Simulation summary

Na2RuBr6 [R-3]
functional: PBEsol
electronic density of states near the Fermi level (within about 0.2 eV): 0.590 states/eV per atom
spin polarisation near the Fermi level: -99.51 %
largest local magnetic moment (spin contribution): 1.481 μ_B

BeScAlSe<sub>4</sub> (beryllium scandium aluminum selenide) [I-4], on the lattice of BeGaAlSe4
functional: PBEsol
remark: without LO-TO splitting
maximum zone-center phonon frequency (no LO-TO splitting): 492 1/cm

Ga<sub>2</sub>InNSbAs [Cm]
functional: vdW-DF-C09
V/N: 22.1 Å^3/atom

LaScSb (lanthanum scandium antimonide) [P4/nmm]
functional: BEEF-vdW
electronic density of states near the Fermi level (within about 0.4 eV): 1.290 states/eV per atom

intermetallic ScRhIn<sub>5</sub> [P4/mmm]
functional: PET-OMAD-S (machine-learned potential)
remark: without LO-TO splitting
maximum zone-center phonon frequency (no LO-TO splitting): 203 1/cm

AsOBr [P4/nmm]
functional: rev-vdW-DF2
m<sub>e</sub>*: 0.25 m_e

VSn [P213]
functional: LAK
ΔE<sub>f</sub>: 0.22 eV per atom

Cu<sub>2</sub>CoIrS<sub>4</sub> (copper cobalt iridium sulfide) [Pm]
functional: r2SCANh
remark: doubtful
calculated band-gap energy: 1.50 eV